Calculated properties

* KRbCd2O3 (R-3m): HSEsol calculated energy band gap 0.8 eV
* hafnium titanate (Pmn2$_1$), at a pressure of 10 GPa: optB88-vdW calculated energy band gap 2.1 eV [expt.: HfTiO4 (orthorhombic, Pbcn): optical gap = 3.42 eV (film, annealed, indirect allowed transition, XPS Hf:Ti 0.38:0.62, optical absorption)]
* Y2CoAl8 (P4/mmm), at 5 GPa: PBE calculated energy band gap 0.0 eV
* TiHf$_2$C$_2$N (I4mm), -4.5% axial strain in the [110] direction: PBEsol calculated energy band gap 0.0 eV
* TaMoSe$_4$ (P$\bar{6}$m2), (0001) biaxial strain, ε = -2.25%: LDA calculated energy band gap 0.0 eV
* TaNb$_2$VO$_{10}$ (Pm), -1.2% axial strain in the [010] direction: RPBE calculated energy band gap 1.5 eV
* β-disodium disulfide: PBE+D4 calculated energy band gap 1.2 eV
* LiGeNbO$_5$ (Pnma), -1.5% axial strain in the [100] direction: HSE06@PBE calculated energy band gap 5.5 eV
* MoCr2Si6 (C222), -2.4% biaxial strain in the (001) plane: HSE06 calculated energy band gap 1.0 eV
* delta-HAlO$_2$ (Pmn2$_1$): HSE06@PBE calculated energy band gap 7.9 eV
* NaGaSSe (P$\bar{6}$m2): PBE+D3 calculated energy band gap 0.0 eV
* W2SeTe3 (P-6m2), P3m1 order with 0% unlike pairs: HSE06 calculated energy band gap 0.5 eV